Calculated properties

Crystal; Space group; Case; Method; Result
LiBaBi(11-20) slab; P63/mmc, #194; slab thickness = 12.4 Å; HSE06 hybrid DFT; "mean nearest-neighbor separation 3.035 Å; height difference between the highest and lowest nuclei in the film 10.02 Å; shortest interatomic distance 2.684 Å"
HfPtNiZn; I-4m2, #119; zirconium at the hafnium position (Zr(Hf)), 1 of 8 replaced; GGA-PBEsol; average DOS within approximately ±0.4 eV of the Fermi level 0.500 states/eV per atom